compound & symmetry & case & theory & remark & result & experiment \\
\hline
orthorhombic Dy2Ni2Al (101) & Immm & outermost layer half a layer of Ni, subsurface Dy & r²SCAN & - & vertical relaxation of surface nickel (negative towards the centre of the slab) -0.32 Å & - \\
cubic BAs & F-43m & vacancy–beryllium defect pair (V_B–Be_B) & HSE06 & - & pairing energy (energy released on pairing) for p-type limit, EF = Ev 0.64 eV; pairing energy (energy released on pairing) for EF = Ev + Eg/2 0.05 eV; pairing energy (energy released on pairing) for n-type limit, EF = Ec -0.78 eV; pairing energy (energy released on pairing) for neutral pair from neutral constituents 0.64 eV & - \\
rhombohedral Mg5Ta3N8 & R-3m & - & r²SCAN & - & NN Ta–N separation 2.11 Å; NN Mg–N separation 2.18 Å & - \\
orthorhombic GeSe2 & Fdd2 & germanium vacancy (V_Ge), 8a (0, 0, 0), allowed μi giving the lowest defect ΔHf & r²SCAN+rVV10 with HSE06 band edges & further charges may be stable; From another starting structure this defect rearranged the whole cell, so a lower form exists, its energies are upper limits, and its levels may be wrong & formation energy (charge +2, Fermi level at VBM) 0.37 eV; formation energy (charge +1, Fermi level at VBM) 0.85 eV; formation energy (charge 0, Fermi level at VBM) 1.37 eV; formation energy (charge -1, Fermi level at VBM) 3.50 eV; formation energy (charge -2, Fermi level at VBM) 5.33 eV; formation energy (charge -3, Fermi level at VBM) 8.28 eV & - \\
bixbyite In2O3 & Ia-3 & W on In's site, site 24d at 0.28 0 0.25 & HSE06 & - & 300 K emission peak width (FWHM) for capture of a VBM hole by the +2 charge state 0.67 eV & - \\
orthorhombic HoRuSi (100) & Pnma & outermost layer Ho, subsurface Ru & r²SCAN & - & vertical relaxation of surface holmium (negative towards the centre of the slab) -0.17 Å & - \\
tetragonal Ag2MgSiS4 & I-4 & phosphorus incorporated on the silicon sublattice (P_Si), under the most favorable growth conditions for the defect & r²SCAN with HSE06 band edges & - & formation energy (charge +1, Fermi level at VBM) -0.40 eV; formation energy (charge 0, Fermi level at VBM) 1.78 eV; formation energy (charge -1, Fermi level at VBM) 3.99 eV & - \\
hexagonal Sc2O2S & P63/mmc & - & r²SCAN & - & E_form -3.34 eV per atom & formation enthalpy -1828 kJ/mol (hexagonal, 298 K) \\
orthorhombic YPd2Ge (101) & Pnma & outermost layer Y, subsurface Y and Pd2Ge & r²SCAN & - & isotropic part of the surface stress tensor (positive for tension) 0.8 N/m & - \\
rhombohedral BaMn(CO3)2 (10-14) & R-3 & outermost layer O, subsurface O and O, from the bulk band edges & HSE06 & - & E_vac − E_VBM 5.94 eV & - \\
hexagonal Ba3FeN3 (0001) & P63/m & outermost layer Ba3FeN3, subsurface Ba3FeN3, from the bulk band edges & r²SCAN & - & electron affinity (EA) 1.87 eV & - \\
monoclinic RbBS3 & P21/c & selenium incorporated on the sulfur sublattice (Se_S), 4e site, x = 0.43, y = 0.68, z = 0.67, in the growth limit that most favours the defect & r²SCAN with HSE06 band edges & further charges may be stable & formation energy (charge 0, Fermi level at VBM) 0.13 eV & - \\
VP2O7 & P21 & (001) surface, ending in O (out of PO2) over PO (out of PO2) and O, from the bulk band edges & r²SCAN+U & - & electron affinity (EA) 7.85 eV & - \\
monoclinic Ti2Mo2C3 (001) & C2/m & outermost layer Mo, subsurface C & r²SCAN & - & specific surface energy 2.58 J/m2 & - \\
double perovskite NaCa2IO6 & - & oxygen interstitial (O_i), at the chemical potentials of the host's decomposition phases & r²SCAN with HSE06 band edges & - & formation energy (EF = Eg/2) 2.59 eV & - \\
Ca2I3Cl & C2/m & - & r²SCAN+rVV10 & - & NN Ca–Cl separation 2.76 Å; NN Ca–I separation 3.08 Å & - \\
calcite-type InBO3 & R-3c & magnesium incorporated on the indium sublattice (Mg_In) & r²SCAN with HSE06 band edges & further charges may be stable & no. of unpaired electrons for defect charge 0 1; no. of unpaired electrons for defect charge -1 0.00 & - \\
cassiterite (SnO2) & - & vacancy–tantalum defect pair (V_Sn–Ta_Sn) & HSE06 & the host may rearrange around Ta_Sn–v_Sn(0); Ta_Sn–v_Sn can rearrange into a lower defect; v_Sn(0) can rearrange into a lower defect; the host may rearrange around v_Sn(0); v_Sn can rearrange into a lower defect & pairing energy (energy released on pairing) for EF = Ev + Eg/2 1.56 eV; pairing energy (energy released on pairing) for neutral pair from neutral constituents 2.98 eV & - \\
rhombohedral HfS2 (0001) & R-3m & outermost layer S, subsurface Hf & r²SCAN+rVV10 & - & specific surface energy 0.14 J/m2 & - \\
4H-SiC & - & oxygen–magnesium defect pair (O_C–Mg_Si) & HSE06 & at or just beyond a band edge in HSE06 & trap level Et − Ev (2+/1+) -0.10 eV; trap depth Ec − Et (2+/1+) 3.24 eV & - \\
orthorhombic ordered Hg0.75Cd0.25S & Pmn21 & sulfur-on-mercury antisite (S_Hg), Wyck. 4b, frac. coords. 0.25 0.33 0.5 & r²SCAN+rVV10 with HSE06 band edges & further charges may be stable & ZPL energy for hole capture by the 0 charge state 0.56 eV; reorganization energy for hole capture by the q = 0 defect 0.40 eV; average phonon energy for hole capture in charge state 0 17 meV; classical hole capture barrier from the configuration coordinate diagram (initial charge 0) 0.02 eV & - \\
HgGa4P4Se & R3m & Se on P's site, site 3a at 0 0 0.05 & HSE06 & - & trap level Et − Ev (1+/0) 1.63 eV; trap depth Ec − Et (1+/0) 0.00 eV & - \\
SiO2 & P3221 & K migration by the interstitial mechanism, α-quartz, charge +1 & HSE06 & - & E_mig along [0 0 1] 0.20 eV & - \\
trigonal Fe2Si & P-3m1 & dilute limit of Te doping & r²SCAN & it replaces Si; with a chemical potential of -0.39 eV for the replaced atom & heat of solution with respect to the pure elemental solute 3.12 eV & - \\
Sr2Zn2O2SeS & P3m1 & Fe on Zn's site, site 1c at 2/3 1/3 0.26, in the growth that favours it most & r²SCAN with HSE06 band edges & - & formation energy (charge +1, Fermi level at VBM) -0.72 eV; formation energy (charge 0, Fermi level at VBM) 0.45 eV; formation energy (charge -1, Fermi level at VBM) 3.46 eV & - \\
wurtzite-derived ZnSiN2 & - & nitrogen interstitial (N_i) & HSE06 & further charges may be stable & ZPL position for electron capture by a center of charge +1 2.79 eV; relaxation energy for electron capture in charge state +1 0.89 eV; PL peak position for radiative electron capture by the +1 charge state 1.89 eV; emission bandwidth at 300 K for electron capture by a center of charge +1 0.67 eV & - \\
triclinic Fe2GeO5 (001) & P-1 & outermost layer 2 O, subsurface Fe and O, from the bulk band edges & HSE06 & - & E_vac − E_VBM 7.90 eV & - \\
antifluorite Be2C & - & copper incorporated on the beryllium sublattice (Cu_Be), under the most favorable growth conditions for the defect & r²SCAN with HSE06 band edges & - & formation energy (charge 0, Fermi level at VBM) 3.23 eV; formation energy (charge -1, Fermi level at VBM) 3.28 eV & - \\
CaMg4Ag & Pmma & (001) surface, ending in Ca over 2 Mg & r²SCAN & - & vertical relaxation of surface calcium (negative towards the centre of the slab) -0.16 Å & - \\
triclinic SeOF & P1 & - & r²SCAN+rVV10 & - & NN Se–O separation 1.66 Å; NN Se–F separation 1.78 Å & - \\
pyrophyllite dehydroxylate (Al2Si4O11) & - & oxygen vacancy (V_O), crystallographic site 1a located at 0, 0, 0 & r²SCAN+rVV10 with HSE06 band edges & - & ZPL position for electron capture by a center of charge +1 3.89 eV; relaxation energy for electron capture in charge state +1 1.62 eV; average vibrational quantum for electron capture by a centre of charge +1 60 meV; lower bound to the Huang-Rhys S factor for electron capture at a centre in charge state +1 27.2; classical electron capture barrier for charge state +1 0.80 eV; PL peak position for radiative electron capture by the +1 charge state 2.27 eV & - \\
zinc-blende CdTe & F-43m & Ag on Cd's site next to Cl on Te's site & r²SCAN & - & lowest energy found at a separation of 5.44 Å relative to the nearest-neighbor pair (charge state 0) 0.23 eV & - \\